With HSE06 hybrid DFT, we obtain for rhombohedral ZnMnF₆ [R3̄, #148] (temperature: 300) (remark: without scattering by spins) a lattice thermal conductivity in its best direction at 300 K by the Boltzmann equation in HSE06 of 4.10 W/(m K), a mean lattice thermal conductivity with one isotope of each element at 300 K by the Boltzmann equation in HSE06 of 3.44 W/(m K), a lattice thermal conductivity along a at 300 K by the Boltzmann equation in HSE06 of 3.10 W/(m K), a lattice thermal conductivity along b at 300 K by the Boltzmann equation in HSE06 of 3.10 W/(m K) and a lattice thermal conductivity along c at 300 K by the Boltzmann equation in HSE06 of 4.10 W/(m K). Calculations on orthorhombic Hf(CN₂)₂ [Pbcn, #60] with HSE06 hybrid DFT yield a lattice thermal conductivity in its best direction at 300 K by the Boltzmann equation in HSE06 of 2.88 W/(m K) and a rise in the lattice thermal conductivity in HSE06 at 300 K with one isotope of each element of 0.56 %. Calculations on LuBiTe3 [R3m] (temperature: 300) with HSE06+D3 yield a lattice thermal conductivity in its best direction at 300 K by the Boltzmann equation in HSE06 of 3.26 W/(m K), a mean lattice thermal conductivity with one isotope of each element at 300 K by the Boltzmann equation in HSE06 of 2.79 W/(m K), a share of the heat-carrying phonons' scattering that is by four-phonon collisions at 300 K by the Boltzmann equation in HSE06 of 6.9 %, a free path beyond which half of the heat is carried at 300 K by the Boltzmann equation in HSE06 of 37.8 nm, a lattice thermal conductivity along a at 300 K by the Boltzmann equation in HSE06 of 3.26 W/(m K) and a lattice thermal conductivity along b at 300 K by the Boltzmann equation in HSE06 of 3.26 W/(m K). Calculations on orthorhombic K₂NaInSb₂ [Cmce, #64] with HSE06 hybrid DFT yield a lattice thermal conductivity in its best direction at 300 K by the Boltzmann equation in HSE06 of 1.49 W/(m K). Calculations on CuCd2GaTe4 [I-42m] with HSE06 hybrid DFT yield a lattice thermal conductivity in its best direction at 300 K by the Boltzmann equation in HSE06 of 4.27 W/(m K) and a rise in the lattice thermal conductivity in HSE06 at 300 K with one isotope of each element of 1.27 %. With HSE06 hybrid DFT, we obtain for huebnerite MnWO₄ (temperature: 300) (remark: without scattering by spins) a lattice thermal conductivity in its best direction at 300 K by the Boltzmann equation in HSE06 of 6.41 W/(m K), a mean lattice thermal conductivity with one isotope of each element at 300 K by the Boltzmann equation in HSE06 of 4.40 W/(m K), a lattice thermal conductivity along a at 300 K by the Boltzmann equation in HSE06 of 4.12 W/(m K), a lattice thermal conductivity along b at 300 K by the Boltzmann equation in HSE06 of 2.67 W/(m K) and a lattice thermal conductivity along c at 300 K by the Boltzmann equation in HSE06 of 6.36 W/(m K). With HSE06 hybrid DFT, we obtain for orthorhombic Sr₄(CN₂)N₂ [Pnma, #62] (temperature: 300) a lattice thermal conductivity in its best direction at 300 K by the Boltzmann equation in HSE06 of 1.97 W/(m K), a mean lattice thermal conductivity with one isotope of each element at 300 K by the Boltzmann equation in HSE06 of 1.20 W/(m K), a share of the heat-carrying phonons' scattering that is by four-phonon collisions at 300 K by the Boltzmann equation in HSE06 of 38.4 %, a free path beyond which half of the heat is carried at 300 K by the Boltzmann equation in HSE06 of 3.4 nm, a lattice thermal conductivity along a at 300 K by the Boltzmann equation in HSE06 of 0.92 W/(m K) and a lattice thermal conductivity along b at 300 K by the Boltzmann equation in HSE06 of 1.97 W/(m K). Calculations on zinc-blende CdSe [F-43m] (temperature: 300) with HSE06 hybrid DFT yield a lattice thermal conductivity in its best direction at 300 K by the Boltzmann equation in HSE06 of 10.28 W/(m K), a mean lattice thermal conductivity with one isotope of each element at 300 K by the Boltzmann equation in HSE06 of 10.58 W/(m K), a share of the heat-carrying phonons' scattering that is by four-phonon collisions at 300 K by the Boltzmann equation in HSE06 of 31.0 %, a free path beyond which half of the heat is carried at 300 K by the Boltzmann equation in HSE06 of 253.1 nm, a lattice thermal conductivity along a at 300 K by the Boltzmann equation in HSE06 of 10.28 W/(m K) and a lattice thermal conductivity along b at 300 K by the Boltzmann equation in HSE06 of 10.28 W/(m K). When CdSe (hexagonal, point group 6mm, P63mc) is measured, the thermal conductivity is 6.2 W/(m K) (single crystal, in the basal plane, 293 K). Calculations on tetragonal Mg₄Te₃Se [P4̄m2, #115] (temperature: 300) with HSE06 hybrid DFT yield a lattice thermal conductivity in its best direction at 300 K by the Boltzmann equation in HSE06 of 11.97 W/(m K), a mean lattice thermal conductivity with one isotope of each element at 300 K by the Boltzmann equation in HSE06 of 11.86 W/(m K), a share of the heat-carrying phonons' scattering that is by four-phonon collisions at 300 K by the Boltzmann equation in HSE06 of 15.5 %, a free path beyond which half of the heat is carried at 300 K by the Boltzmann equation in HSE06 of 119.6 nm, a lattice thermal conductivity along a at 300 K by the Boltzmann equation in HSE06 of 11.97 W/(m K) and a lattice thermal conductivity along b at 300 K by the Boltzmann equation in HSE06 of 11.97 W/(m K). With HSE06 hybrid DFT, we obtain for calcite-type AlBO₃ [R3̄c, #167] a lattice thermal conductivity in its best direction at 300 K by the Boltzmann equation in HSE06 of 42.97 W/(m K) and a rise in the lattice thermal conductivity in HSE06 at 300 K with one isotope of each element of 1.37 %. Calculations on rhombohedral Sc₆WO₁₂ [R3̄, #148] (temperature: 300) with HSE06 hybrid DFT yield a lattice thermal conductivity in its best direction at 300 K by the Boltzmann equation in HSE06 of 6.81 W/(m K), a mean lattice thermal conductivity with one isotope of each element at 300 K by the Boltzmann equation in HSE06 of 5.81 W/(m K), a share of the heat-carrying phonons' scattering that is by four-phonon collisions at 300 K by the Boltzmann equation in HSE06 of 5.0 %, a free path beyond which half of the heat is carried at 300 K by the Boltzmann equation in HSE06 of 49.5 nm, a lattice thermal conductivity along a at 300 K by the Boltzmann equation in HSE06 of 5.30 W/(m K) and a lattice thermal conductivity along b at 300 K by the Boltzmann equation in HSE06 of 5.30 W/(m K). With HSE06 hybrid DFT, we obtain for β′-MoO₃ [P2₁/c, #14] (temperature: 300) a lattice thermal conductivity in its best direction at 300 K by the Boltzmann equation in HSE06 of 7.51 W/(m K), a mean lattice thermal conductivity with one isotope of each element at 300 K by the Boltzmann equation in HSE06 of 4.82 W/(m K), a share of the heat-carrying phonons' scattering that is by four-phonon collisions at 300 K by the Boltzmann equation in HSE06 of 14.5 %, a free path beyond which half of the heat is carried at 300 K by the Boltzmann equation in HSE06 of 4.2 nm, a lattice thermal conductivity along a at 300 K by the Boltzmann equation in HSE06 of 7.51 W/(m K) and a lattice thermal conductivity along b at 300 K by the Boltzmann equation in HSE06 of 3.07 W/(m K).